* MgZnC (P4/nmm), 3 + 3 superlattice: HSE06 density 4.565 g/cm³, mean distance to the nearest neighbour 2.286 Å, lattice constant a 3.746 Å, lattice constant c 15.82 Å, mean distance from Mg to its 4 nearest neighbours 2.302 Å, mean distance from Zn to its 4 nearest neighbours 2.279 Å
* Pd5Pt5Ru2 (Pmmm, orthorhombic), 1 + 1 superlattice: r²SCAN density 15.93 g/cm³, mean distance to the nearest neighbour 2.730 Å, lattice constant a 3.881 Å, lattice constant b 3.905 Å, lattice constant c 11.76 Å, mean distance from Pt to its 12 nearest neighbours 2.763 Å
* MnFeIr4Co2 (Pmmm, orthorhombic), 1 + 1 superlattice: PBEsol density 16.73 g/cm³, mean distance to the nearest neighbour 2.577 Å, lattice constant a 3.564 Å, lattice constant b 3.725 Å, lattice constant c 7.457 Å, mean distance from Mn to its 12 nearest neighbours 2.597 Å
* Y2Cr2In (Cmmm, orthorhombic): r²SCAN density 6.082 g/cm³, mean distance to the nearest neighbour 2.623 Å, lattice constant a 3.411 Å, lattice constant b 13.89 Å, lattice constant c 4.572 Å, mean distance from Cr to its 2 nearest neighbours 2.182 Å
* Zr2Ta2FeCo (P4212, tetragonal), 1 + 1 superlattice: r²SCAN density 10.94 g/cm³, mean distance to the nearest neighbour 2.597 Å, lattice constant a 6.131 Å, lattice constant c 5.325 Å, mean distance from Ta to its 15 nearest neighbours 3.050 Å, mean distance from Zr to its 15 nearest neighbours 3.067 Å
* BAl2PSb2 (Imm2, orthorhombic): r²SCAN density 4.195 g/cm³, mean distance to the nearest neighbour 2.287 Å, lattice constant a 3.908 Å, lattice constant b 12.03 Å, lattice constant c 5.715 Å, mean distance from B to its 4 nearest neighbours 2.248 Å
* Co2TiSi2 (I4/mmm, tetragonal): r²SCAN density 5.865 g/cm³, mean distance to the nearest neighbour 2.321 Å, lattice constant a 3.628 Å, lattice constant c 9.545 Å, mean distance from Ti to its 16 nearest neighbours 2.903 Å
* Ca2AuO3 (C2/m, monoclinic): r²SCAN density 6.491 g/cm³, mean distance to the nearest neighbour 2.173 Å, lattice constant a 10.31 Å, lattice constant b 4.693 Å, lattice constant c 3.484 Å, β of the conventional cell 99.20 °
* Hf2Zr4Pt3Rh3 (Pmmm, orthorhombic), 1 + 1 superlattice: r²SCAN density 12.13 g/cm³, mean distance to the nearest neighbour 2.732 Å, lattice constant a 3.449 Å, lattice constant b 4.275 Å, lattice constant c 15.01 Å, mean distance from Rh to its 11 nearest neighbours 2.942 Å
* CoNiPt2 (Pmmm), 1 + 1 superlattice: PBEsol density 16.37 g/cm³, mean distance to the nearest neighbour 2.613 Å, lattice constant a 2.667 Å, lattice constant b 3.616 Å, lattice constant c 5.339 Å, mean distance from Ni to its 12 nearest neighbours 2.633 Å
* Cr6CoRh (P-4m2, tetragonal), 2 + 2 superlattice: r²SCAN (remark: doubtful) density 8.232 g/cm³, mean distance to the nearest neighbour 2.310 Å, lattice constant a 4.569 Å, lattice constant c 9.156 Å, mean distance from Rh to its 12 nearest neighbours 2.586 Å, mean distance from Co to its 12 nearest neighbours 2.527 Å
* scheelite-type barium molybdate (I41/a, tetragonal): r²SCAN density 4.913 g/cm³, mean distance to the nearest neighbour 1.937 Å, lattice constant a 5.619 Å, lattice constant c 12.73 Å, mean distance from Mo to its 4 nearest neighbours 1.776 Å [lab value: density = 4.975 g/cm³ (scheelite), a = 5.62, c = 12.82 Å (scheelite, X-ray diffraction)]
* BaSrZn2Si2 (P4mm, tetragonal): r²SCAN density 4.657 g/cm³, mean distance to the nearest neighbour 2.831 Å, lattice constant a 4.421 Å, lattice constant c 7.513 Å, mean distance from Zn to its 4 nearest neighbours 2.632 Å
* Y6PdPtZn4 (Pmmm, orthorhombic), 1 + 1 superlattice: r²SCAN density 6.863 g/cm³, mean distance to the nearest neighbour 3.035 Å, lattice constant a 3.549 Å, lattice constant b 7.101 Å, lattice constant c 10.53 Å, mean distance from Pd to its 8 nearest neighbours 3.038 Å
* magnesium metastannate (Cmcm, orthorhombic): r²SCAN density 5.864 g/cm³, mean distance to the nearest neighbour 2.062 Å, lattice constant a 2.997 Å, lattice constant b 9.774 Å, lattice constant c 7.386 Å, mean distance from Sn to its 6 nearest neighbours 2.075 Å
* Ni4SnBiSb2 (Pmm2, orthorhombic), 1 + 1 superlattice: r²SCAN density 9.806 g/cm³, mean distance to the nearest neighbour 2.593 Å, lattice constant a 3.573 Å, lattice constant b 3.914 Å, lattice constant c 9.758 Å, mean distance from Sn to its 7 nearest neighbours 2.702 Å
* TiCl2Br2 (P2/c, monoclinic): HSE06+D3 density 3.190 g/cm³, mean distance to the nearest neighbour 2.336 Å, lattice constant a 6.309 Å, lattice constant c 5.971 Å, β of the conventional cell 103.7 °, mean distance from Ti to its 6 nearest neighbours 2.412 Å
* Cu2C2N2SeS (P3m1, trigonal), 2 + 2 superlattice: HSE06 density 3.135 g/cm³, mean distance to the nearest neighbour 1.496 Å, lattice constant a 4.002 Å, lattice constant c 22.16 Å, mean distance from S to its nearest neighbour 1.657 Å, mean distance from Se to its nearest neighbour 1.819 Å
* Ta3Ag (P4/mmm, tetragonal): r²SCAN density 15.11 g/cm³, mean distance to the nearest neighbour 2.832 Å, lattice constant a 3.354 Å, lattice constant c 6.360 Å, mean distance from Ag to its 14 nearest neighbours 3.072 Å
* Hg2OTe (I-42d, tetragonal): r²SCAN density 8.998 g/cm³, mean distance to the nearest neighbour 2.431 Å, lattice constant a 5.861 Å, lattice constant c 11.71 Å, mean distance from Hg to its 2 nearest neighbours 2.294 Å
* Ti3Ag3Pt2 (R-3m), 2 + 2 superlattice: r²SCAN density 10.79 g/cm³, mean distance to the nearest neighbour 2.718 Å, lattice constant a 5.698 Å, lattice constant c 28.15 Å, mean distance from Ti to its 12 nearest neighbours 2.836 Å, mean distance from Ag to its 12 nearest neighbours 2.883 Å
* Nb4Te4SeS (P2/m, monoclinic), 2 + 2 superlattice: r²SCAN density 7.086 g/cm³, mean distance to the nearest neighbour 2.661 Å, lattice constant a 10.34 Å, lattice constant b 3.496 Å, lattice constant c 13.10 Å, β of the conventional cell 100.6 °
* KNaIn2As2 (P21/m, monoclinic), 2 + 2 superlattice: HSE06 density 4.189 g/cm³, mean distance to the nearest neighbour 2.871 Å, lattice constant a 7.749 Å, lattice constant b 4.291 Å, lattice constant c 10.71 Å, β of the conventional cell 100.7 °
* 4H-ZnSe (P63mc): r²SCAN density 5.271 g/cm³, mean distance to the nearest neighbour 2.452 Å, lattice constant a 4.002 Å, lattice constant c 13.11 Å, mean distance from Se to its 4 nearest neighbours 2.453 Å [lab value: ZnSe (phase not stated): density = 5.28 g/cm³ (4 K)]